| Formula | Symmetry | Functional | Mean electron mass [m_e] |
|---|---|---|---|
| orthorhombic Cs$_{2}$Ga$_{2}$Br$_{3}$Cl$_{3}$ | Fmm2 | LDA | 0.25 |